Simulation summary

With r²SCAN+rVV10, we obtain for Ga4As2O9 [P321] a rigidity modulus of 34 GPa and a modulus of elasticity of 87 GPa.